## (0001) ilmenite nickel titanate surface (R3̄, rhombohedral), 13.8 Å slab
PBEsol+U results
remark: doubtful: it includes the strain energy of another functional's geometry
surface energy γ: 2.0 J/m2